Relaxed structures from a DFT study of interstitial Al at the Si core of the Lomer edge dislocation in SiC (F-43m)

They can include metastable forms and reference structures, such as a clean host or a free molecule. Learned potentials proposed many of the starting structures, and made any amorphous part.

The defect in the dipole's cell (AlC280Si280, charge -1), relaxed in r2SCAN:
561
Lattice="15.3561 -15.482 -1.5404 15.3562 15.482 1.5401 0 0 12.3218" pbc="T T T"
Si 15.268 -13.815 0.001
C 16.886 -12.714 0.001
C 13.877 -12.646 0.001
Si 15.719 -9.385 0.003
Si 18.779 -9.416 0.008
Si 12.719 -9.308 0.002
Si 9.718 -9.195 0.002
C 14.256 -8.254 0.002
C 17.28 -8.288 0.005
C 20.371 -8.303 0.018
C 8.18 -8.179 0.002
C 11.256 -8.194 0.002
Si 6.655 -5.137 0.002
Si 9.732 -5.144 0.002
Si 12.754 -5.073 0.002
Si 15.757 -5.006 0.002
Si 18.828 -4.949 0.004
Si 21.967 -4.886 0.003
Si 25.116 -4.893 0.001
C 8.194 -4.154 0.002
C 11.217 -4.061 0.002
C 5.191 -4.022 0.002
C 14.209 -3.939 0.002
C 17.241 -3.873 0.002
C 20.353 -3.797 0.002
C 26.741 -3.799 0.001
C 23.546 -3.701 0.002
Si 9.528 -1.018 0.002
Si 7.029 -0.942 0.001
Si 12.502 -0.875 0.001
Si 4.133 -0.653 0.001
Si 1.093 -0.578 0.001
Si 15.361 -0.616 0.001
Si 18.406 -0.527 0.001
Si 28.712 -0.517 0.001
Si 21.569 -0.368 0.001
Si 25.53 -0.366 0.001
Si 10.555 1.171 1.431
C 7.64 2.598 1.45
C 15.04 -14.904 1.542
Si 14.048 -11.557 1.541
Si 17.081 -11.621 1.541
C 15.632 -10.477 1.543
C 18.706 -10.535 1.546
C 12.658 -10.363 1.542
Si 8.184 -7.166 1.542
Si 11.266 -7.173 1.543
Si 14.283 -7.191 1.544
Si 17.317 -7.188 1.547
Si 23.531 -7.219 1.544
C 6.639 -6.155 1.541
C 9.73 -6.16 1.542
C 12.777 -6.115 1.544
C 15.792 -6.088 1.547
C 21.983 -6.038 1.546
Si 8.209 -3.142 1.533
Si 5.271 -2.967 1.534
Si 11.174 -3.027 1.546
Si 17.138 -2.776 1.545
Si 20.277 -2.674 1.544
Si 26.823 -2.674 1.542
Si 23.547 -2.545 1.542
C 6.811 -1.979 1.523
C 9.643 -2.047 1.54
C 3.923 -1.738 1.541
C 15.533 -1.705 1.546
C 18.599 -1.624 1.543
C 28.514 -1.615 1.542
C 21.79 -1.485 1.542
C 25.311 -1.483 1.542
Si 6.042 1.544 1.54
Si 13.438 1.548 1.532
Si 2.957 1.619 1.542
Si 16.469 1.645 1.538
Si 19.46 1.756 1.541
Si 27.626 1.761 1.541
Si 22.256 2.087 1.541
Si 24.826 2.09 1.541
C 11.757 2.6 1.534
C 4.59 2.692 1.541
C 14.83 2.741 1.538
C 17.846 2.831 1.542
C 20.709 3.056 1.542
C 26.371 3.057 1.542
C 23.54 3.328 1.541
Si 9.716 5.91 1.535
Si 12.894 6.02 1.538
Si 15.986 6.086 1.541
Si 18.995 6.173 1.542
Si 21.999 6.287 1.542
C 8.155 7.109 1.544
C 11.279 7.104 1.539
C 14.412 7.17 1.541
C 17.456 7.228 1.542
C 20.46 7.289 1.542
Si 19.004 10.436 1.542
Si 12.902 10.522 1.541
Si 15.996 10.497 1.542
C 14.507 11.619 1.542
C 17.564 11.588 1.542
Si 20.409 -7.183 1.555
C 18.857 -6.064 1.55
Si 14.126 -2.886 1.565
C 12.575 -1.862 1.583
Si 6.531 6.017 1.565
Si 8.062 3.563 3.033
Si 15.293 -13.816 3.081
C 16.94 -12.717 3.081
C 13.897 -12.646 3.082
Si 15.731 -9.389 3.083
Si 18.803 -9.429 3.086
Si 12.724 -9.309 3.083
Si 9.719 -9.196 3.082
C 14.264 -8.258 3.083
C 17.297 -8.297 3.086
C 20.407 -8.338 3.089
C 8.181 -8.18 3.082
C 11.259 -8.196 3.083
Si 6.652 -5.134 3.079
Si 9.725 -5.143 3.082
Si 12.748 -5.074 3.087
Si 15.756 -5.007 3.093
Si 18.826 -4.946 3.088
Si 21.969 -4.887 3.085
Si 25.117 -4.895 3.083
C 8.189 -4.147 3.075
C 11.209 -4.062 3.087
C 5.189 -4.019 3.073
C 14.207 -3.946 3.102
C 17.235 -3.87 3.088
C 20.352 -3.796 3.085
C 26.742 -3.8 3.082
C 23.547 -3.701 3.083
Si 7.06 -0.961 3.071
Si 9.385 -1.02 3.074
Si 4.16 -0.65 3.082
Si 12.293 -0.736 3.095
Si 1.103 -0.577 3.083
Si 15.301 -0.607 3.079
Si 18.382 -0.524 3.082
Si 28.716 -0.516 3.082
Si 21.561 -0.367 3.082
Si 25.53 -0.366 3.082
C 10.637 0.294 3.102
C 5.855 0.415 3.07
C 2.76 0.524 3.081
C 13.652 0.478 3.082
C 16.706 0.562 3.082
C 19.782 0.671 3.082
C 27.311 0.674 3.082
C 22.727 1.071 3.082
C 24.36 1.071 3.082
Si 11.483 3.711 3.056
Si 4.834 3.788 3.083
Si 14.623 3.836 3.075
Si 17.667 3.919 3.08
Si 20.61 4.107 3.082
Si 26.464 4.108 3.082
Si 23.537 4.293 3.082
C 9.746 4.723 3.052
C 6.519 4.826 3.087
C 12.972 4.902 3.076
C 16.075 4.993 3.081
C 19.057 5.117 3.082
C 22.011 5.28 3.082
C 25.063 5.28 3.082
Si 11.283 8.254 3.079
Si 14.401 8.282 3.081
Si 17.446 8.298 3.081
Si 20.46 8.312 3.082
C 9.736 9.433 3.083
C 12.854 9.393 3.081
C 15.939 9.402 3.082
C 18.957 9.384 3.081
Si 14.623 12.721 3.082
Si 17.685 12.673 3.083
C 16.251 13.815 3.082
C 15.049 -14.903 4.622
Si 14.057 -11.557 4.622
Si 17.102 -11.624 4.622
C 18.735 -10.551 4.622
C 15.645 -10.483 4.622
C 12.663 -10.366 4.622
Si 8.181 -7.165 4.622
Si 11.263 -7.174 4.623
Si 14.283 -7.193 4.624
Si 17.322 -7.192 4.625
Si 20.421 -7.197 4.623
Si 23.538 -7.229 4.622
C 6.638 -6.151 4.621
C 9.725 -6.159 4.622
C 12.775 -6.119 4.625
C 15.794 -6.094 4.627
C 18.863 -6.071 4.623
C 21.988 -6.045 4.622
Si 8.19 -3.143 4.617
Si 5.26 -2.976 4.617
Si 11.14 -3.017 4.624
Si 14.076 -2.85 4.63
Si 17.115 -2.767 4.623
Si 20.267 -2.671 4.622
Si 26.823 -2.674 4.622
Si 23.545 -2.544 4.622
C 6.782 -1.999 4.607
C 9.62 -2.041 4.619
C 12.493 -1.798 4.635
C 3.92 -1.738 4.62
C 15.494 -1.688 4.624
C 18.579 -1.618 4.623
C 28.516 -1.614 4.622
C 21.782 -1.483 4.622
C 25.311 -1.483 4.622
Si 10.218 1.387 4.596
Si 6.209 1.46 4.617
Si 3.021 1.609 4.621
Si 13.362 1.57 4.615
Si 16.437 1.651 4.62
Si 19.447 1.757 4.621
Si 27.635 1.761 4.622
Si 22.253 2.088 4.622
Si 24.827 2.089 4.622
C 8.113 2.407 4.593
C 11.625 2.637 4.617
C 4.74 2.67 4.62
C 14.782 2.747 4.62
C 17.826 2.83 4.622
C 20.702 3.054 4.622
C 26.377 3.055 4.622
C 23.539 3.327 4.622
Si 9.732 5.898 4.609
Si 6.585 5.954 4.627
Si 12.899 6.018 4.617
Si 15.986 6.085 4.621
Si 18.995 6.173 4.622
Si 21.999 6.286 4.622
C 8.175 7.092 4.62
C 11.286 7.098 4.617
C 14.414 7.169 4.621
C 17.456 7.227 4.622
C 20.46 7.29 4.622
Si 19.004 10.437 4.618
Si 12.901 10.52 4.622
Si 15.995 10.496 4.622
C 14.506 11.618 4.623
C 17.562 11.587 4.622
Si 15.293 -13.816 6.162
C 16.94 -12.717 6.162
C 13.897 -12.647 6.162
Si 15.73 -9.39 6.161
Si 18.804 -9.431 6.158
Si 12.723 -9.31 6.162
Si 9.717 -9.196 6.162
C 14.263 -8.26 6.161
C 17.298 -8.301 6.159
C 20.407 -8.339 6.155
C 8.179 -8.179 6.162
C 11.257 -8.196 6.162
Si 6.648 -5.133 6.162
Si 9.719 -5.142 6.162
Si 12.739 -5.071 6.162
Si 15.744 -5 6.161
Si 18.821 -4.945 6.158
Si 21.967 -4.887 6.16
Si 25.116 -4.895 6.161
C 8.183 -4.146 6.162
C 11.201 -4.059 6.162
C 5.183 -4.022 6.162
C 14.187 -3.93 6.162
C 17.225 -3.865 6.16
C 20.347 -3.795 6.161
C 26.741 -3.8 6.162
C 23.545 -3.701 6.161
Si 7.046 -0.998 6.162
Si 9.353 -1.034 6.162
Si 4.168 -0.656 6.162
Si 12.236 -0.705 6.162
Si 1.11 -0.577 6.162
Si 15.275 -0.598 6.162
Si 18.37 -0.522 6.162
Si 28.72 -0.516 6.162
Si 21.557 -0.367 6.162
Si 25.53 -0.366 6.162
C 5.878 0.399 6.162
C 10.517 0.358 6.162
C 2.777 0.525 6.162
C 13.606 0.496 6.162
C 16.685 0.567 6.162
C 19.772 0.672 6.162
C 27.315 0.675 6.162
C 22.724 1.071 6.162
C 24.359 1.071 6.162
Si 8.156 3.558 6.162
Si 11.471 3.738 6.162
Si 4.879 3.772 6.162
Si 14.616 3.84 6.162
Si 17.662 3.919 6.162
Si 20.608 4.106 6.162
Si 26.467 4.107 6.162
Si 23.537 4.293 6.162
C 9.766 4.747 6.162
C 6.568 4.787 6.162
C 12.973 4.905 6.162
C 16.071 4.992 6.162
C 19.055 5.116 6.162
C 22.01 5.279 6.162
C 25.064 5.279 6.162
Si 11.283 8.248 6.162
Si 14.401 8.28 6.162
Si 17.447 8.299 6.161
Si 20.459 8.314 6.161
C 9.738 9.429 6.162
C 12.854 9.39 6.162
C 15.939 9.402 6.162
C 18.957 9.387 6.16
Si 14.624 12.721 6.163
Si 17.684 12.674 6.162
C 16.252 13.816 6.163
C 15.04 -14.905 7.702
Si 14.048 -11.557 7.703
Si 17.081 -11.622 7.703
C 15.631 -10.478 7.701
C 18.706 -10.536 7.698
C 12.657 -10.364 7.702
Si 8.18 -7.165 7.702
Si 11.261 -7.174 7.701
Si 14.28 -7.193 7.699
Si 17.316 -7.19 7.695
Si 20.408 -7.183 7.689
Si 23.531 -7.219 7.7
C 6.638 -6.151 7.704
C 9.724 -6.159 7.702
C 12.773 -6.118 7.699
C 15.791 -6.093 7.695
C 18.855 -6.064 7.693
C 21.981 -6.038 7.698
Si 8.19 -3.143 7.708
Si 5.26 -2.976 7.707
Si 11.14 -3.018 7.7
Si 14.076 -2.851 7.694
Si 17.115 -2.768 7.7
Si 20.267 -2.672 7.701
Si 26.823 -2.674 7.702
Si 23.544 -2.545 7.701
C 6.782 -1.999 7.717
C 9.62 -2.041 7.706
C 12.493 -1.798 7.689
C 3.92 -1.738 7.704
C 15.494 -1.689 7.7
C 18.579 -1.619 7.701
C 28.516 -1.614 7.702
C 21.781 -1.484 7.702
C 25.311 -1.483 7.702
Si 10.218 1.387 7.728
Si 6.209 1.46 7.707
Si 3.021 1.609 7.704
Si 13.362 1.57 7.71
Si 16.437 1.651 7.705
Si 19.447 1.757 7.703
Si 27.635 1.761 7.702
Si 22.252 2.088 7.703
Si 24.827 2.089 7.702
C 8.113 2.406 7.731
C 11.625 2.637 7.708
C 4.74 2.67 7.705
C 14.782 2.747 7.704
C 17.826 2.83 7.703
C 20.702 3.054 7.702
C 26.376 3.055 7.702
C 23.539 3.326 7.702
Si 9.732 5.898 7.715
Si 6.586 5.953 7.698
Si 12.899 6.019 7.707
Si 15.986 6.086 7.703
Si 18.995 6.173 7.702
Si 21.998 6.287 7.702
C 8.175 7.091 7.705
C 11.286 7.098 7.708
C 14.414 7.169 7.704
C 17.457 7.229 7.702
C 20.46 7.291 7.702
Si 19.001 10.436 7.702
Si 12.901 10.52 7.702
Si 15.994 10.496 7.702
C 14.505 11.618 7.702
C 17.561 11.587 7.702
Si 15.268 -13.815 9.243
C 16.886 -12.714 9.243
C 13.877 -12.646 9.243
Si 15.718 -9.386 9.241
Si 18.779 -9.417 9.235
Si 12.718 -9.308 9.242
Si 9.717 -9.195 9.242
C 14.255 -8.255 9.241
C 17.28 -8.289 9.238
C 20.37 -8.303 9.225
C 8.179 -8.179 9.242
C 11.255 -8.194 9.242
Si 6.652 -5.135 9.246
Si 9.724 -5.143 9.243
Si 12.747 -5.075 9.237
Si 15.754 -5.008 9.231
Si 18.825 -4.948 9.237
Si 21.966 -4.886 9.24
Si 25.115 -4.893 9.242
C 8.188 -4.147 9.249
C 11.208 -4.062 9.237
C 14.206 -3.947 9.222
C 17.235 -3.871 9.237
C 20.349 -3.796 9.24
C 26.741 -3.799 9.242
C 23.545 -3.701 9.241
Si 4.16 -0.65 9.243
Si 12.293 -0.736 9.229
Si 1.103 -0.577 9.242
Si 15.301 -0.608 9.245
Si 18.382 -0.525 9.243
Si 28.716 -0.516 9.242
Si 21.561 -0.368 9.242
Si 25.53 -0.366 9.242
C 10.637 0.294 9.223
C 2.76 0.524 9.244
C 13.652 0.478 9.242
C 16.706 0.562 9.242
C 19.782 0.67 9.242
C 27.31 0.673 9.242
C 22.726 1.071 9.242
C 24.359 1.071 9.242
Si 4.835 3.787 9.242
Si 14.623 3.836 9.249
Si 17.667 3.919 9.244
Si 20.61 4.107 9.243
Si 26.463 4.108 9.242
Si 23.537 4.293 9.243
C 6.52 4.825 9.237
C 12.972 4.902 9.249
C 16.075 4.993 9.243
C 19.057 5.117 9.242
C 22.01 5.28 9.242
C 25.062 5.28 9.242
Si 11.283 8.254 9.245
Si 14.401 8.282 9.244
Si 17.447 8.3 9.243
Si 20.459 8.314 9.243
C 9.735 9.432 9.242
C 12.854 9.393 9.243
C 15.939 9.402 9.243
C 18.957 9.387 9.244
Si 14.624 12.722 9.242
Si 17.684 12.674 9.242
C 16.252 13.816 9.242
C 5.189 -4.019 9.251
Si 7.06 -0.961 9.254
Si 9.385 -1.021 9.251
C 5.855 0.414 9.255
Si 8.062 3.563 9.291
Si 11.483 3.711 9.268
C 9.746 4.723 9.273
C 12.575 -1.862 10.741
C 15.029 -14.906 10.783
Si 14.037 -11.556 10.783
Si 17.053 -11.618 10.783
C 15.613 -10.472 10.783
C 18.662 -10.517 10.783
C 12.65 -10.361 10.783
Si 8.183 -7.166 10.783
Si 11.265 -7.173 10.782
Si 14.28 -7.19 10.782
Si 17.313 -7.187 10.781
Si 20.405 -7.182 10.782
Si 23.525 -7.216 10.782
C 6.639 -6.155 10.784
C 9.729 -6.16 10.783
C 12.776 -6.115 10.781
C 15.789 -6.088 10.78
C 18.854 -6.065 10.781
C 21.978 -6.037 10.782
Si 8.209 -3.142 10.791
Si 5.271 -2.967 10.791
Si 11.174 -3.027 10.779
Si 14.126 -2.887 10.759
Si 17.138 -2.777 10.78
Si 20.276 -2.674 10.782
Si 26.823 -2.674 10.782
Si 23.546 -2.545 10.782
C 6.811 -1.979 10.801
C 9.643 -2.047 10.785
C 3.923 -1.738 10.783
C 15.533 -1.706 10.779
C 18.598 -1.625 10.781
C 28.514 -1.614 10.782
C 21.789 -1.485 10.782
C 25.311 -1.483 10.783
Si 6.043 1.543 10.784
Si 13.438 1.548 10.792
Si 2.957 1.619 10.783
Si 16.469 1.645 10.787
Si 19.46 1.756 10.784
Si 27.626 1.761 10.783
Si 22.256 2.087 10.783
Si 24.826 2.089 10.782
C 11.758 2.6 10.79
C 4.59 2.692 10.784
C 14.831 2.74 10.787
C 17.846 2.831 10.782
C 20.709 3.056 10.783
C 26.371 3.056 10.782
C 23.54 3.327 10.783
Si 9.716 5.91 10.789
Si 6.531 6.017 10.758
Si 12.894 6.02 10.786
Si 15.986 6.087 10.783
Si 18.995 6.173 10.783
Si 21.998 6.287 10.783
C 8.155 7.108 10.78
C 11.279 7.104 10.786
C 14.412 7.17 10.784
C 17.456 7.228 10.783
C 20.459 7.29 10.783
Si 19.004 10.437 10.787
Si 12.901 10.522 10.783
Si 15.995 10.497 10.783
C 14.506 11.619 10.782
C 17.562 11.587 10.783
Si 10.556 1.171 10.893
C 7.641 2.597 10.873
C 10.988 0.054 12.323
C 5.813 0.428 12.323
C 13.759 0.448 12.323
C 2.739 0.525 12.323
C 16.756 0.555 12.323
C 19.801 0.668 12.323
C 27.306 0.673 12.323
C 22.732 1.071 12.323
C 24.362 1.072 12.323
Al 8.584 1.476 12.324
Si 11.478 3.695 12.323
Si 4.766 3.807 12.323
Si 7.828 3.802 12.323
Si 14.629 3.834 12.323
Si 17.67 3.919 12.323
Si 20.611 4.107 12.323
Si 26.459 4.108 12.323
Si 23.536 4.294 12.323
C 9.687 4.745 12.323
C 12.965 4.904 12.323
C 6.386 4.969 12.323
C 16.077 4.995 12.323
C 19.059 5.118 12.323
C 22.01 5.281 12.323
C 25.06 5.281 12.323
Si 11.281 8.257 12.323
Si 14.4 8.283 12.323
Si 17.446 8.298 12.324
Si 20.459 8.312 12.324
C 9.733 9.434 12.323
C 12.854 9.395 12.323
C 15.939 9.403 12.323
C 18.957 9.385 12.324
Si 14.623 12.721 12.323
Si 17.685 12.673 12.322
C 16.251 13.815 12.323
